DFT results

r2SCAN+rVV10 gives the hexagonal ZrB2 (0001)/hexagonal Hf (0001) interface a W_sep of 8.60 J/m², a shortest film–substrate distance of 2.50 angstrom and a work function difference (ZrB2 minus Hf) of 1.55 eV.